[TPSS] Ca-Pd-Pt-Al compound Ca2PdPt5Al4 in Cmmm (remark: doubtful: it includes the strain energy of another functional's geometry): enthalpy of mixing ΔH_mix from the P6/mmm end members CaPt3Al2 and CaPd3Al2 = -4.041 meV atom⁻¹